Crystal & System & Theory & Remark & Result \\
\hline
α-cristobalite SiO$_{2}$(101) with 4.9 ≡Si-OH per nm² (one OH per surface Si bearing it) & etch step (*CH2)2(*O)SiF + HF(g) + H2O(g) → (*CH2)(*O)SiF2 + *CH3 + H2O(g) (HF breaking the Si-C back bond, with H2O as the proton's relay; CH2 in place of two of the site's O neighbours), 1.63 nm² cell & transition-state theory on ωB97M-V//r²SCAN+rVV10 with a CCSD(T) cluster correction & r2SCAN+rVV10 missed its lab check on barriers & log10 of the surface reaction rate constant in s⁻¹ at 25 °C, from the adsorbed state -27.2; log10 of the surface reaction rate constant in s⁻¹ at 250 °C, from the adsorbed state -10.4; log10 of the surface reaction rate constant in s⁻¹ at 600 °C, from the adsorbed state -1.5 \\
otherwise H-saturated Si(111) & reaction CH3* + H* → CH4(g) (recombinative desorption) at two neighbouring top atoms (Si-CH3 and Ge-H), 1.15 nm² cell & transition-state theory on HSE06-D3(BJ)//r²SCAN+rVV10 & r2SCAN+rVV10 missed its lab check on barriers; a state with two lone dangling bonds may have a lower, spin-polarized form & log10 k (k in s⁻¹) at 400 °C -7.6; log10 k (k in s⁻¹) at 600 °C -2.8; log10 k (k in s⁻¹) at 800 °C 0.2; log10 k (k in s⁻¹) at 1000 °C 2.3 \\
Si(001)-(2×1):H & reaction SiCl2(g) + H* → SiHCl2* (insertion in a surface bond) at a surface Si atom, 2.36 nm² cell & transition-state theory on ωB97M-V//r²SCAN+rVV10 & not checked against measurements & log10 of the surface reaction rate constant in s⁻¹, starting from the adsorbed state, at 800 °C 8.6; log10 of the surface reaction rate constant in s⁻¹, starting from the adsorbed state, at 1000 °C 9.2 \\